First-principles data

r2SCAN predicts that GeNTi2 in P6_3/mmc has a volume per atom of 13 Å³/atom.

r2SCAN gives C2N3SiZr4 in P3m1 a volume per atom of 12 Å³/atom.